Computed values

At the r2SCAN+rVV10 level, SnPbSeTe (#31) shows a lattice constant a of 4.367 angstrom, a unit-cell edge length b of 12.06 angstrom, a length of lattice vector c of 4.680 angstrom, a ρ$_{calc}$ of 7.173 g/cc and a mean nearest-neighbor separation of 2.888 angstrom. At the r²SCAN level, ordered HgSi$_{0.25}$Ge$_{0.75}$ (#160) (in the unit cell of Sn$_4$SiGe$_3$) shows a N(E) within ~0.2 eV of E$_F$ of 0.337 states/eV per atom. According to MEAM (force field), NiCu$_2$ (#139) (-1.6% [110] uniaxial strain) (remark: without LO-TO splitting) has a highest phonon wavenumber at q = 0 (without LO–TO splitting) of 242 cm⁻¹. At the PBEsol level, Mg$_5$O$_2$Te$_3$ (#119) (remark: doubtful: two programs disagree under PBEsol) shows a n$_e$ − n$_o$ of 0.066. At the r²SCAN level, PbSiS4 (I-4) shows an average electron effective mass of 0.71 m_e. At the vdW-DF3-opt2 level, P$_2$Se (#11) shows an average volume per atom of 21.0 Å3/atom. At the PBEsol level, RaP$_2$O$_6$ (#162) shows a ΔH$_f$ of -2.37 eV per atom. At the HSE03 level, Mg3HgSe4 (P-43m) (remark: doubtful: it includes the strain energy of another functional's geometry) shows a mixing enthalpy with respect to F$\bar{4}$3m MgSe and F$\bar{4}$3m HgSe of 4.609 meV atom⁻¹. At the PBEsol level, ZrPd2Zn3 (P4mm) shows a ΔH$_f$ of -0.44 eV per atom. At the rVV10 level, ZrWSSe$_3$ (#156) shows a ΔH$_f$ of -0.85 eV per atom. At the r²SCAN level, Nb3W2 (R-3m) shows a N(E) within ~0.2 eV of E$_F$ of 0.781 states/eV per atom. According to r²SCAN, Ga$_2$AlN$_3$ (#156) (-1.5% [0001] uniaxial strain) has an average volume per atom of 11.0 Å3/atom. According to PBEsol, ScHfIrAg (F-43m) has a calculated E$_{gap}$ of 0.00 eV. At the r²SCAN level, CaCuMgSi$_2$ (#119) shows a N(E) within ~0.2 eV of E$_F$ of 0.190 states/eV per atom. According to PET-MAD-S 1.6 (machine-learned potential), KScCdF6 (P312) has a C$_{44}$ of 17.45 GPa, a VRH Poisson's ratio of 0.314, a longitudinal acoustic velocity (polycrystalline average) of 4.144 km/s, a S-wave velocity of the polycrystalline material of 2.157 km/s and a Debye temperature from elastic constants of 277.4 K. At the SevenNet-l3i5 (machine-learned potential) level, ordered CuGaSe$_{1.5}$Te$_{0.5}$ (#5) (remark: without LO-TO splitting) shows a highest phonon wavenumber at q = 0 (without LO–TO splitting) of 225 cm⁻¹.